First-principles data

With r²SCAN, we obtain for substitutional P on the Si site with added H near the SiO2/4H-SiC{0001} interface (3.2 Å from the SiO2/4H-SiC(0001) Si-face interface (interface 1), on the 4H-SiC side) (remark: one site in one model; a metastable level in HSE06; the same calculation in HSE06 missed its lab check) a +1/0 trap level above the valence band edge of 4H-SiC of 1.10 eV.